Compound & Space group & Case & Method & Smallest-magnitude principal component of the carbon-13 HFC tensor [MHz] & Intermediate-magnitude principal value of the ¹³C hyperfine tensor [MHz] & Largest-magnitude principal value of the ¹³C hyperfine tensor [MHz] & Core-polarization contribution to the ¹³C isotropic hyperfine coupling constant [MHz] \\
\hline
4H-SiC & P6$_{3}$mc & complex formed by Be at the Si position and As at the Si position (Be$_\text{Si}$–As$_\text{Si}$), 4H polytype, charge 0, spin 1/2, on the hexagonal site of Si and the quasi-cubic site of Si, about C1 symmetry, nucleus: C with 1 Be at 1.82 Å and 3 Si at 1.84 to 1.86 Å, 3.2 Å from the atom with the most spin & HSE06 & 5.00 & 5.17 & 23.0 & -6.38 \\